DFT results

r²SCAN on HSE06 geometries gives a magnesium–zinc defect pair (MgAl–ZnAl) in alpha-alumina (charge -1, spin 1/2, about C1 symmetry, nucleus: O with 3 Al at 1.83 to 1.96 Å and 1 Zn at 2.12 Å, 2.52 Å from the atom with the most spin) (remark: HSE06, which gave the structure, may spread the hole too far) a ¹⁷O nuclear quadrupole coupling e²Qq/h of 1.53 MHz and a N↑ − N↓ in the atom's Voronoi cell of 0.085 electrons.
r²SCAN on HSE06 geometries predicts that Sc on Hf's site next to interstitial H in monoclinic HfO2 in P21/c (charge +1, spin 1/2, about C1 symmetry, nucleus: O with 1 H at 1.84 Å, 2 Hf at 2.05 to 2.18 Å and 1 Sc at 2.11 Å, 2.69 Å from the atom with the most spin) has a ¹⁷O nuclear quadrupole coupling e²Qq/h of -1.43 MHz and a N↑ − N↓ in the atom's Voronoi cell of 0.098 electrons.